According to HSE06, the (11-20) surface of Al5P3AsSb (R3m) (8.0 Å film) has an E_vac − E_VBM of 5.60 eV.

At the MACE-MPA-0 (machine-learned potential) level, the (010) Y₃Au₄Ga₂ surface (C2/m) (4.5 Å slab) shows a surface energy γ of 0.97 J/m2.

At the HSE06 level, Sn₂SiSe₂S₂ (Cm) (remark: doubtful: the cells may differ in a second way, such as a distortion that only some of them made, so their differences needn't come from the stated change) shows a reciprocal of the direction-averaged inverse hole effective mass of 0.478 m_e.

According to HSE06, YLuAu₆ (Pmm2) has a formation energy of -0.72 eV per atom.

According to PET-MAD-S 1.6 (machine-learned potential), MgSc₂Pd₄Sn (R3̄m) has a K_0 of 108 GPa.

According to HSE12, the (001) Y₃Fe₄Ga₄ surface (I4̄3m) (7.3 Å slab) has an average DOS within approximately ±0.2 eV of the Fermi level of 0.358 states/eV per atom, a spin polarisation in the vicinity of the Fermi level of 44.91 % and a highest spin moment of any atom of 3.014 Bohr magnetons.

At the r²SCAN level, neutral Mg_Zn (site 3 of 4) in MgCdZn₄S₆ (P3m1) (36-atom simulation cell, with respect to the elemental phases) shows a defect formation energy of -1.33 eV.

According to r²SCAN, the (001) MnFe₂Pt₈ surface (C2/m) (11.8 Å slab) has a net magnetization of 1.22 μB per atom.

According to r²SCAN, the (100) surface of Sr4PbS5 (I4/mmm) (4.2 Å film) has a surface energy γ of 0.68 J/m2.

At the PBEsol level, a film with its surfaces parallel to the (100) planes of SrAu₄ZnIn (thickness ~7 Å, Pt replacing the outermost Au atoms) shows an average DOS within approximately ±0.2 eV of the Fermi level of 0.481 states/eV per atom.

At the SevenNet-l3i5 (machine-learned potential) level, As substituting for S (2-fold site) in NaBS2 (R-3c) (1 in 24) shows an energy of substitution of 1.96 eV.

According to PBEsol, the (010) FrZnI₃ surface (Cmc2₁) (7.4 Å slab) has a CBM depth below vacuum of 2.65 eV.

At the r²SCAN level, neutral Ga_Pt in ScPtGa (P6̄m2) (simulation box of 36 atoms) shows an average DOS within approximately ±0.4 eV of the Fermi level of 0.482 states/eV per atom.

At the PBEsol level, the (100) Na₅HCl₄ surface (I4/mmm) (7.8 Å slab) shows a CBM depth below vacuum of 1.84 eV.

At the PET-MAD-S 1.6 (machine-learned potential) level, neutral Vac_Pd (site 2 of 7) in Pt₅Pd₇ (Cm) (Pd-rich limit, 36-atom supercell) shows a defect formation energy of 1.23 eV.

According to SG4, the (100) Zn₂ZrGe₂ surface (Cmcm) (7.6 Å slab) has an average DOS within approximately ±0.2 eV of the Fermi level of 0.455 states/eV per atom.